Ni9Nb4Ti2 (space group P-1, #2) / r2SCAN+rVV10 (remark: doubtful: it includes the strain energy of another functional's geometry) / E_form: -0.17 eV/atom
Ru2V2Ti2ZrHf (space group P-4m2, #115) / hybrid DFT (HSE06) / E_form: -0.59 eV/atom
Sn4SbAs2 (space group P1, #1) / hybrid DFT (HSE06) / E_form: 0.03 eV/atom
V2Lu (space group P6/mmm, #191) / hybrid DFT (HSE06) / E_form: 0.43 eV/atom
InZnY2 (space group P4/mmm, #123) / AM05 (remark: doubtful: it includes the strain energy of another functional's geometry) / E_form: -0.46 eV/atom
Bi3Sb2S2 (space group C2/m, #12) / DFT (r2SCAN) / E_form: -0.09 eV/atom
CdBa2Sb2 (space group Cmc21, #36) / hybrid DFT (HSE06) / E_form: -1.04 eV/atom
ZnMgCa2N (space group P4/mmm, #123) / r2SCAN+SOC / E_form: -0.51 eV/atom
Ga5Sr5Si (space group P-6m2, #187) / PET-MAD-S 1.6 (machine-learned potential) / E_form: -0.50 eV/atom
SnAuBa (space group Pnma, #62) / SG4 / E_form: -0.73 eV/atom
YO3 (space group Cmcm, #63) / DFT (r2SCAN) / E_form: -2.32 eV/atom
B4Al3NAs6 (space group R3m, #160) / DFT-PBEsol / E_form: 0.19 eV/atom
ScCaRaSbO6 (space group F-43m, #216) / hybrid DFT (HSE06) / E_form: -2.69 eV/atom
Ag2SnTiTe4 (space group Fmm2) / PET-OMat-S (machine-learned potential) / E_form: -0.28 eV/atom
PtCo4Ti (space group F-43m, #216) / SevenNet-l3i5 (machine-learned potential) / E_form: -0.30 eV/atom
MgLaFe2Sb2 (space group P-3m1) / MS0 (remark: doubtful) / E_form: -0.35 eV/atom
Ge2SSe (space group R3m, #160) / optPBE-vdW / E_form: -0.28 eV/atom
Co3ZrHf2 (space group P4/mmm, #123) / N12 (remark: doubtful: it includes the strain energy of another functional's geometry) / E_form: -0.40 eV/atom
AlIn3ScN5 (space group Imm2, #44) / DFT-PBEsol / E_form: -0.57 eV/atom
ScBN2 (space group P3m1) / PET-MAD-S 1.6 (machine-learned potential) / E_form: -0.86 eV/atom
Ni3Co3Mo2 (space group P-6m2, #187) / PET-OMat-S (machine-learned potential) / E_form: -0.05 eV/atom
Cu3Ag2Rh (space group P3m1, #156) / WC (remark: doubtful: it includes the strain energy of another functional's geometry) / E_form: 0.14 eV/atom
C18H10F2N2 (space group P21/c, #14) / rVV10 / E_form: -0.21 eV/atom
VTaHfN3 (space group P3m1, #156) / DFT-PBEsol / E_form: -1.39 eV/atom